Calculated properties

r2SCAN+rVV10 gives C₁₄H₁₄N₂Na₂O₅ (space group Pc) a hole DOS effective mass of 5.0 mₑ, a NV (300 K) of 2.8e+20 cm⁻³ and a valence-band separation Ev1 − Ev2 of 0.07 eV. r2SCAN+rVV10 predicts that DyGdSe₂I₂ (space group Pmm2) has a hole DOS effective mass of 1.6 mₑ, a NV (300 K) of 5.2e+19 cm⁻³ and a valence-band separation Ev1 − Ev2 within the VBM spin channel of 0.00 eV. r2SCAN+rVV10 predicts that lithium amidoborane (space group Pbca) has a hole DOS effective mass of 7.7 mₑ, a NV (300 K) of 5.4e+20 cm⁻³ and a valence-band separation Ev1 − Ev2 of 0.00 eV. r2SCAN+rVV10 gives SnPt₂O₆ (space group C2/m) a hole DOS effective mass of 6.6 mₑ, a NV (300 K) of 4.2e+20 cm⁻³ and a valence-band separation Ev1 − Ev2 of 0.54 eV. r2SCAN+rVV10 gives ScTaS4 (space group P2/m) a hole DOS effective mass of 2.4 mₑ, a NV (300 K) of 9.6e+19 cm⁻³ and a valence-band separation Ev1 − Ev2 of 0.00 eV. r2SCAN+rVV10 predicts that ScY₃O₄Br₄ (space group Amm2) has a hole DOS effective mass of 1.9 mₑ, a NV (300 K) of 6.7e+19 cm⁻³ and a valence-band separation Ev1 − Ev2 of 0.03 eV. r2SCAN+rVV10 gives USb₂O₆ (space group C2/m) a hole DOS effective mass of 1.1 mₑ, a NV (300 K) of 2.8e+19 cm⁻³ and a valence-band separation Ev1 − Ev2 of 1.18 eV. r2SCAN+rVV10 gives C₁₂H₁₂Cu₃N₈ (space group P1̄) a hole DOS effective mass of 2.2 mₑ, a NV (300 K) of 8.1e+19 cm⁻³, a valence-band separation Ev1 − Ev2 within the VBM spin channel of 0.45 eV and an energy separation between the spin-up and spin-down valence-band maxima of 0.07 eV. r2SCAN+rVV10 predicts that SiPBr (space group Pmn2₁) has a hole DOS effective mass of 2.3 mₑ, a NV (300 K) of 8.6e+19 cm⁻³ and a valence-band separation Ev1 − Ev2 of 0.00 eV. r2SCAN+rVV10 gives ScPSe₃S (space group P1̄) a hole DOS effective mass of 3.0 mₑ, a NV (300 K) of 1.3e+20 cm⁻³ and a valence-band separation Ev1 − Ev2 of 0.01 eV. r2SCAN+rVV10 gives scandium bromide (space group C2/m) a hole DOS effective mass of 2.4 mₑ, a NV (300 K) of 9.5e+19 cm⁻³ and a valence-band separation Ev1 − Ev2 of 0.02 eV. r2SCAN+rVV10 gives TaOBr₂ (space group C2/m) a hole DOS effective mass of 12 mₑ, a NV (300 K) of 1.1e+21 cm⁻³ and a valence-band separation Ev1 − Ev2 of 1.39 eV. r2SCAN+rVV10 predicts that cerium tetrabromide (space group C2/m) has a hole DOS effective mass of 5.5 mₑ, a NV (300 K) of 3.3e+20 cm⁻³ and a valence-band separation Ev1 − Ev2 of 0.00 eV. r2SCAN+rVV10 gives GaTeF (space group Pnnm) a hole DOS effective mass of 2.4 mₑ, a NV (300 K) of 9.3e+19 cm⁻³ and a valence-band separation Ev1 − Ev2 of 0.00 eV. r2SCAN+rVV10 gives SnInICl₂ (space group P1) a hole DOS effective mass of 1.1 mₑ, a NV (300 K) of 2.8e+19 cm⁻³ and a valence-band separation Ev1 − Ev2 of 1.11 eV. r2SCAN+rVV10 gives NpO₂Br (space group P2₁/m) a hole DOS effective mass of 12 mₑ, a NV (300 K) of 1e+21 cm⁻³ and a valence-band separation Ev1 − Ev2 within the VBM spin channel of 0.00 eV. r2SCAN+rVV10 gives PbO (space group Pmn21) a hole DOS effective mass of 1.9 mₑ, a NV (300 K) of 6.3e+19 cm⁻³ and a valence-band separation Ev1 − Ev2 of 1.18 eV. r2SCAN+rVV10 gives GdPSe₃S (space group P1̄) a hole DOS effective mass of 4.2 mₑ, a NV (300 K) of 2.2e+20 cm⁻³ and a valence-band separation Ev1 − Ev2 within the VBM spin channel of 0.13 eV. r2SCAN+rVV10 gives gallium(III) selenide (space group C2/m) a hole DOS effective mass of 3.2 mₑ, a NV (300 K) of 1.5e+20 cm⁻³ and a valence-band separation Ev1 − Ev2 of 0.07 eV. r2SCAN+rVV10 gives PbH3SBr3 (space group Cm) a hole DOS effective mass of 1.4 mₑ, a NV (300 K) of 4.3e+19 cm⁻³ and a valence-band separation Ev1 − Ev2 of 0.26 eV. r2SCAN+rVV10 gives GaSe2 (space group Pm) a hole DOS effective mass of 1.4 mₑ, a NV (300 K) of 4.3e+19 cm⁻³ and a valence-band separation Ev1 − Ev2 of 1.24 eV. r2SCAN+rVV10 gives smirnite (Bi₂O₅Te) a hole DOS effective mass of 1.8 mₑ, a NV (300 K) of 6.2e+19 cm⁻³ and a valence-band separation Ev1 − Ev2 of 0.22 eV. r2SCAN+rVV10 gives LaBi5O9 (space group Cm) a hole DOS effective mass of 8.4 mₑ, a NV (300 K) of 6.1e+20 cm⁻³ and a valence-band separation Ev1 − Ev2 of 0.18 eV. r2SCAN+rVV10 gives AgIBr₄ (space group C2/c) a hole DOS effective mass of 13 mₑ, a NV (300 K) of 1.1e+21 cm⁻³ and a valence-band separation Ev1 − Ev2 of 0.00 eV. r2SCAN+rVV10 predicts that PaBiS₄ (space group C2/m) has a hole DOS effective mass of 0.92 mₑ, a NV (300 K) of 2.2e+19 cm⁻³ and a valence-band separation Ev1 − Ev2 of 0.54 eV. r2SCAN+rVV10 predicts that C₁₀H₁₈CaCl₂N₂O₄ (space group P2₁/c) has a hole DOS effective mass of 12 mₑ, a NV (300 K) of 1.1e+21 cm⁻³ and a valence-band separation Ev1 − Ev2 of 0.00 eV. r2SCAN+rVV10 gives SnTiCl₆ (space group C2/m) a hole DOS effective mass of 1.6 mₑ, a NV (300 K) of 4.9e+19 cm⁻³ and a valence-band separation Ev1 − Ev2 of 1.36 eV.